## barium iron zirconium oxide BaFe₂ZrO₆ (R3, rhombohedral)
DFT (PBEsol) results
average volume per atom: 12 A^3/atom

## magnesium zinc oxide MgZnO₂ (Pmn2₁, orthorhombic), (001)-plane biaxial strain: +2%
DFT (PBEsol) results
average volume per atom: 12 A^3/atom

## yttrium scandium indium nitride YSc₂InN₄ (I4/mmm, tetragonal), uniaxial [110] strain of -3%
DFT (PBE) results
elastic strain energy: 11.19 meV/atom
axial stress under uniaxial loading (tensile positive): -9.403 GPa

## Mn-Zn compound MnZn₄ (Im3̄m, cubic), ε = +2% along [001], all other strain components zero
DFT (PBE) results
remark: not the ground state
max. atomic spin moment m_s: 2.869 μB
elastic strain energy: 1.106 meV/atom
axial stress under uniaxial loading (tensile positive): 1.901 GPa

## gallium aluminum nitride GaAlN₂ (P3m1, trigonal), (0001)-plane biaxial strain: +1.5%
CHGNet 0.3.0 (machine-learned potential) results
average volume per atom: 11 A^3/atom

## monoclinic Cr₃Te₄, moments aligned ferromagnetically
DFT (PBEsol) results
ΔE_f: -0.1 eV atom⁻¹

## SrAs2O6 (P-31m), on the lattice of CaAs2O6
HSE06@PBE results
theoretical minimum direct band gap: 5.582 eV

## lanthanum scandium tantalum oxide La₂ScTaO₇ (Cmmm, orthorhombic)
DFT (PBEsol) results
remark: doubtful
CBM effective mass: 0.65 m_0

## SiGe (Imm2), -2.25% biaxial strain in the (100) plane, other dimensions held
HSE06@PBE results
theoretical minimum direct band gap: 1.527 eV

## Sc2Ge2Te5 (P-3m1)
DFT-LDA results
harmonic average of the effective mass of holes over crystal directions: 0.811 m_0
Hill shear modulus: 24.97 GPa
isotropic Young's modulus in the Voigt–Reuss–Hill (VRH) scheme: 62.18 GPa
elastic constant C11: 88.87 GPa
elastic constant C12: 22.08 GPa

## GaB₃N₂As₂ (P3m1, trigonal), lattice fixed to that of GaB₃N₂P₂
DFT (PBEsol) results
average nearest-neighbor distance: 1.793 Å
average As-site bond length (4 nearest neighbors): 1.945 Å

## Al₈P₅As₂Sb (R3m, rhombohedral)
GFN1-xTB (tight binding) results
average volume per atom: 22 A^3/atom